DFT results

MgZnC (P4/nmm), (3,3) superlattice / r²SCAN / median energy of the optical transitions 4.697 eV
scheelite-type ZrGeO₄ / HLE17 / median energy of the optical transitions 8.553 eV
K₆OSeS (P3̄m1), (2,2) superlattice / HSE06+BSE / median energy of the optical transitions 5.317 eV
ZrSnSi₂O₈ (I4̄), (1,1) superlattice / MGGAC / median energy of the optical transitions 10.93 eV
Cu2ScAlO4 (R-3m), 2 + 2 superlattice / HSE / median energy of the optical transitions 7.519 eV
CeS2 (Fm-3m) / LDA / median energy of the optical transitions 1.909 eV
ordered Hf₀.₅Zr₀.₅SnS₄ (P2₁/m), (2,2) superlattice / HSE06+D3(BJ) / median energy of the optical transitions 6.034 eV
Rb2CuAuC4 (P4/mmm), 3 + 3 superlattice / HSE / median energy of the optical transitions 6.353 eV
KNbO₃ (P4mm) / GGA-PBEsol / median energy of the optical transitions 5.275 eV